A (101) slab of tetragonal Fe-Co compound Fe$_{6}$Co (I4/mmm) (8.3 Å slab) was studied in PBEsol, where its mean distance to the nearest neighbour equals 2.392 Å, its distance between the film's outermost nuclei equals 7.775 Å and its shortest distance between two atoms equals 2.362 Å.
Within PBEsol, the (100) surface of BaEr2NiO5 (Immm) (3.7 Å film) is found to have a mean distance to the nearest neighbour of 2.136 Å, a distance between the film's outermost nuclei of 2.705 Å and a shortest distance between two atoms of 2.010 Å.
A sheet of TeSe2 (C2) (2 layers) was studied in HSE06+D3, where its mean distance to the nearest neighbour equals 2.427 Å, its height between the outermost atoms equals 5.974 Å and its mean spacing of the layers equals 4.197 Å.
The (10-10) surface of RhNiP (P-62m) (10.2 Å film) was studied in r2SCAN, where its mean distance to the nearest neighbour equals 2.255 Å, its distance between the film's outermost nuclei equals 8.775 Å and its shortest distance between two atoms equals 2.200 Å.
Within r2SCAN, a (10-11) slab of rhombohedral Ir-Pt compound IrPt (R-3m) (4.7 Å slab) is found to have a mean distance to the nearest neighbour of 2.610 Å, a distance between the film's outermost nuclei of 3.741 Å and a shortest distance between two atoms of 2.576 Å.
A (110) slab of orthorhombic strontium calcium gold nitride SrCaAuN (Cmcm) (10.8 Å slab) was studied in r2SCAN, where its mean distance to the nearest neighbour equals 2.506 Å, its distance between the film's outermost nuclei equals 9.686 Å and its shortest distance between two atoms equals 2.263 Å.
Within r2SCAN, a (110) slab of tetragonal ordered Hf$_{0.75}$Zr$_{0.25}$C (P4/mmm) (4.6 Å slab) is found to have a mean distance to the nearest neighbour of 2.202 Å, a distance between the film's outermost nuclei of 2.242 Å and a shortest distance between two atoms of 2.188 Å.
Within r2SCAN, a (110) slab of tetragonal Y-Sc-Al compound YSc$_{2}$Al (P4mm) (4.7 Å slab) is found to have a mean distance to the nearest neighbour of 2.950 Å, a distance between the film's outermost nuclei of 2.557 Å and a shortest distance between two atoms of 2.855 Å.
A (110) slab of tetragonal Ca-Y-Ag compound Ca$_{2}$YAg (P4mm) (10.3 Å slab) was studied in r2SCAN, where its mean distance to the nearest neighbour equals 3.198 Å, its distance between the film's outermost nuclei equals 8.052 Å and its shortest distance between two atoms equals 2.940 Å.
A (001) slab of tetragonal calcium indium oxide Ca$_{4}$In$_{2}$O (I4$_{1}$/amd) (13.7 Å slab) was studied in r2SCAN, where its mean distance to the nearest neighbour equals 2.654 Å, its distance between the film's outermost nuclei equals 11.98 Å and its shortest distance between two atoms equals 2.336 Å.
The (001) surface of HfPdSi (Pnma) (11.3 Å film) was studied in r2SCAN, where its mean distance to the nearest neighbour equals 2.558 Å, its distance between the film's outermost nuclei equals 9.917 Å and its shortest distance between two atoms equals 2.444 Å.
A (110) slab of monoclinic Sr$_{2}$GeO$_{4}$ (P2$_{1}$/m) (7.9 Å slab) was studied in r2SCAN, where its mean distance to the nearest neighbour equals 1.966 Å, its distance between the film's outermost nuclei equals 7.624 Å and its shortest distance between two atoms equals 1.746 Å.
A (001) slab of orthorhombic calcium scandium oxide Ca$_{2}$ScO$_{3}$ (Immm) (14.8 Å slab) was studied in r2SCAN, where its mean distance to the nearest neighbour equals 2.252 Å, its distance between the film's outermost nuclei equals 13.62 Å and its shortest distance between two atoms equals 2.028 Å.
A (10-11) slab of trigonal Pd-Cu-Al compound Pd$_{4}$Cu$_{3}$Al$_{2}$ (P-3m1) (9.9 Å slab) was studied in r2SCAN, where its mean distance to the nearest neighbour equals 2.505 Å, its distance between the film's outermost nuclei equals 9.480 Å and its shortest distance between two atoms equals 2.451 Å.
A (110) slab of orthorhombic NiO$_{2}$F (C222$_{1}$) (4.0 Å slab) was studied in PBEsol, where its mean distance to the nearest neighbour equals 1.583 Å, its distance between the film's outermost nuclei equals 3.081 Å and its shortest distance between two atoms equals 1.343 Å.
Within r2SCAN, the (010) surface of OsTe2 (Pnnm) (9.6 Å film) is found to have a mean distance to the nearest neighbour of 2.588 Å, a distance between the film's outermost nuclei of 8.281 Å and a shortest distance between two atoms of 2.509 Å.